First-principles data

oxygen vacancy with incorporated chlorine near the interface between amorphous HfO₂ and the amorphous SiO₂ beneath it (at a depth of 5.5 Å in amorphous HfO₂ from interface 1) was studied in DFT (r2SCAN) (remark: one site in one model; shallow levels aren't counted; includes a wider rearrangement of the stack; its depth differs with its charge), where its stable charge state q at EF = EV (amorphous HfO₂) equals 1 e and its charge state of lowest formation energy at the conduction band minimum of amorphous HfO₂ equals -1 e.
aluminum substituting for hafnium near the interface of amorphous HfO₂ on amorphous Al₂O₃ (layer: amorphous HfO₂, distance from interface 2: 5.5 Å, bonded atoms: 6 O) was studied in DFT (r2SCAN) (remark: one site in one model; shallow levels aren't counted), where its stable charge state q at EF = EV (amorphous HfO₂) equals 0.00 e and its charge state of lowest formation energy at the conduction band minimum of amorphous HfO₂ equals -1 e.